{"compound": "MgZr2Ru4In", "space_group": "P4/mmm", "method": "r²SCAN", "formation energy [eV per atom]": -0.38}
{"compound": "TiOF2", "space_group": "I41", "method": "r²SCAN", "formation energy [eV per atom]": -3.43}
{"compound": "B2Se2S", "space_group": "Cmcm", "method": "vdW-DF3-opt2", "formation energy [eV per atom]": -0.09}
{"compound": "BeB5P3", "space_group": "P-43m", "method": "PBE", "formation energy [eV per atom]": 0.01}
{"compound": "inverse spinel NiAl2O4", "space_group": "Imma", "observed": "NiAl2O4 (cubic, Fd-3m): formation enthalpy -1939 kJ/mol (298 K)", "method": "PBE", "formation energy [eV per atom]": -2.30}
{"compound": "KTi2F7", "space_group": "C2", "method": "r²SCAN+U", "formation energy [eV per atom]": -3.56}
{"compound": "LiMnAs", "space_group": "Pnma", "method": "r²SCAN+rVV10", "formation energy [eV per atom]": -0.67}
{"compound": "LiF", "space_group": "P-6m2", "observed": "LiF (Fm-3m): formation enthalpy -616 kJ/mol, or -3.192 eV/atom (298 K)", "method": "HSE06", "formation energy [eV per atom]": -3.03}
{"compound": "Ru6B8P", "space_group": "Cm", "method": "r²SCAN", "formation energy [eV per atom]": -0.27}
{"compound": "RbK2GdV2O8", "space_group": "P-3m1", "method": "r²SCAN", "formation energy [eV per atom]": -2.78}
{"compound": "Zr2MnCo4Sn", "space_group": "R-3m", "method": "r²SCAN", "formation energy [eV per atom]": -0.34}
{"compound": "LiAc2TaO6", "space_group": "P21/c", "method": "r²SCAN", "formation energy [eV per atom]": -3.39}
{"compound": "Na4TiO4", "space_group": "P-1", "method": "PBE", "formation energy [eV per atom]": -2.12}
{"compound": "rock-salt CsF", "observed": "formation enthalpy -554.7 kJ/mol (298 K)", "method": "r²SCANh", "formation energy [eV per atom]": -2.87}
{"compound": "NiFe2VO6", "space_group": "C2", "method": "r²SCAN", "formation energy [eV per atom]": -1.84}
{"compound": "CrVP2S6", "space_group": "C2", "method": "r²SCAN+rVV10", "formation energy [eV per atom]": -0.68}